{"formula": "NaB2F7", "sg": "C2", "xc": "HSE06", "calculated Eg [eV]": 10.59}
{"formula": "LiPO3", "sg": "P-1", "experimental value": "LiPO3 (phase not stated): density 2.461 g/cm³", "xc": "HSE06", "calculated direct gap Eg^dir [eV]": 7.76, "theoretical density [g cm⁻³]": 2.52, "formation energy with respect to competing phases [meV/atom]": 17}
{"formula": "Th3P4-type Th3As4", "case": "gap: HSE06, wavelength: 589, thickness: 500", "xc": "r2SCAN", "calculated Kane energy EP of the lowest direct interband transition [eV]": 0.32}
{"formula": "Zr6Co2Cu", "sg": "I4/mcm", "xc": "PBE", "cell volume per atom [Å³ per atom]": 18.6}
{"formula": "K2MnVCl6", "sg": "Pmc2_1", "xc": "r2SCAN+U+rVV10", "theoretical density [g cm⁻³]": 2.65, "formation energy with respect to competing phases [meV/atom]": 17}
{"formula": "Fe2Ru6AlSi3", "sg": "P4/mmm", "xc": "r2SCAN", "calculated Eg [eV]": 0.00}
{"formula": "H2SiO", "sg": "P-4", "xc": "r2SCAN+D4", "net magnetic moment μ [μB/atom]": 0.00}
{"formula": "Tl2FePdCl6", "sg": "I4/mmm", "xc": "r2SCAN+U+rVV10", "E_f [eV atom⁻¹]": -0.98}
{"formula": "LiAlF4", "sg": "Pnc2", "xc": "r2SCAN", "theoretical density [g cm⁻³]": 3.19, "cohesive energy per atom [eV atom⁻¹]": 5.08}
{"formula": "NaCu4FeO8", "sg": "F-43m", "xc": "r2SCAN", "maximum on-site magnetic moment [μB]": 3.58, "magnetization [T]": 0.24, "magnetic energy difference ΔE = E_other − EFM (lowest-energy other order) [meV per magnetic atom]": -123}
{"formula": "SmBO3", "sg": "P-1", "xc": "PBE", "theoretical density [g cm⁻³]": 5.68, "formation energy with respect to competing phases [meV/atom]": 12}
{"formula": "Ba2Fe2Al2H13", "sg": "P3m1", "xc": "r2SCAN", "remark": "the magnetic order is undecided", "maximum on-site magnetic moment [μB]": 0.23, "magnetization [T]": 0.06, "magnetic energy difference ΔE = E_other − EFM (lowest-energy other order) [meV per magnetic atom]": 0.0}
{"formula": "ZnSeO3·H2O", "sg": "P2_1/c", "xc": "r2SCAN+rVV10", "cell volume per atom [Å³ per atom]": 10.7}
{"formula": "Ba2Hf2Se5S", "sg": "P2_1/m", "xc": "r2SCAN+rVV10", "net magnetic moment μ [μB/atom]": 0.00}
{"formula": "Mg13TlPb5", "sg": "P3m1", "xc": "r2SCAN", "E_f [eV atom⁻¹]": -0.09}
{"formula": "InF3", "sg": "R-3c", "experimental value": "density 4.39 g/cm³ (hexagonal, 298 K), cohesive energy 4.31 eV per atom (heats of formation)", "xc": "r2SCAN", "theoretical density [g cm⁻³]": 4.83, "formation energy with respect to competing phases [meV/atom]": -919, "cohesive energy per atom [eV atom⁻¹]": 4.06}
{"formula": "ordered Mg0.5Zn0.5S", "sg": "I-42d", "xc": "HSE06", "calculated Eg [eV]": 3.88}
{"formula": "Na2LiVO4", "sg": "Pc", "xc": "r2SCAN", "calculated Eg [eV]": 4.42}
{"formula": "NaLiAl2Se4", "sg": "Amm2", "xc": "HSEsol", "calculated direct gap Eg^dir [eV]": 2.64, "theoretical density [g cm⁻³]": 3.58, "formation energy with respect to competing phases [meV/atom]": 37}
{"formula": "Ti6GaPb", "sg": "P-6m2", "xc": "PBE", "shear modulus [GPa]": 26, "elastic modulus (E) [GPa]": 72}
{"formula": "Rb2NaVI6", "sg": "C2/m", "xc": "r2SCAN+rVV10", "cell volume per atom [Å³ per atom]": 39.4}
{"formula": "HfCo6Be6", "sg": "C2/m", "xc": "r2SCAN", "E_f [eV atom⁻¹]": -0.18}
{"formula": "CoMn2TaO6", "sg": "P1", "xc": "r2SCAN", "E_f [eV atom⁻¹]": -2.21}
{"formula": "NaBeBN2", "sg": "Pbcm", "xc": "r2SCAN", "theoretical density [g cm⁻³]": 2.18, "formation energy with respect to competing phases [meV/atom]": -5, "cohesive energy per atom [eV atom⁻¹]": 5.17}